CCSD(T)//ωB97X-D3(BJ) predicts that gaseous MnI(CO)3 (name: tricarbonyliodomanganese) (remark: not checked against measurements; a ground state's spin is unsure; spin-contaminated) has an adiabatic electron affinity (EA_a) of 2.23 eV.

ωB97M-V//ωB97X-D3(BJ) gives gaseous NbF3(NEtMe) (name: (ethylmethylamido)trifluoroniobium) (remark: not checked against measurements) an adiabatic electron affinity (EA_a) of 0.90 eV.

CCSD(T)//ωB97X-D3(BJ) predicts that gaseous VH(NHMe)3 (name: hydridotris(methylamido)vanadium) (remark: not checked against measurements) has an adiabatic electron affinity (EA_a) of 0.71 eV.

B2GP-PLYP-D3(BJ)//ωB97X-D3(BJ) predicts that gaseous Mo(CO) (name: carbonylmolybdenum) (remark: this method's mean absolute error is over its lab check's limit; a ground state's spin is unsure) has an adiabatic electron affinity (EA_a) of 0.78 eV.

B2GP-PLYP-D3(BJ)//ωB97X-D3(BJ) gives gaseous FeCpEt(CO)2 (name: dicarbonyl(cyclopentadienyl)(ethyl)iron) (remark: not checked against measurements; the double hybrid and the other functionals disagree; spin-contaminated) an adiabatic electron affinity (EA_a) of -0.44 eV.